Crystal	Space group	System	Method	Result
Mg2HgCdS4	P-4m2	neutral Cd vacancy	r2SCAN+rVV10	net moment change per monovacancy (ΔM_vac) 0.00 Bohr magnetons
tetragonal Ga2SiTe	I-42d	-	DFT-HSE06	calculated band gap E_g 1.42 eV
Ta4NbRe3	Pmmm	-	DFT-r2SCAN	magnetic moment per atom 0.00 μ_B/atom
(001)-oriented monoclinic HfPd5 surface	C2/m	-	r2SCAN+rVV10	surface energy 1.97 J m⁻²